Computed values

We ran LAK ΔSCF on r2SCAN geometries on a Hf atom (bonded to 6 O at 1.98 to 2.21 Å; 2.1 Å from the defect's centre; 5.4 Å into the amorphous HfO2 from the electrode's outer plane) at an O vacancy (4.2 Å into the amorphous HfO2 from the electrode's outer plane) in a stack of TiN(001)–amorphous HfO2–TiN(001) junction with O added at an areal density of 5.2 nm⁻² (remark: atoms' shifts narrowly missed their lab check; one small model of the interface; the stack has a lower, rebuilt form; includes a wider rearrangement of the stack; the oxide's binding energies are probably too high) and found that its difference of the Hf 4f binding energy from that of gaseous HfF4 (the solid's counted from the Fermi level, and the gas's from the vacuum level) is -8.79 eV.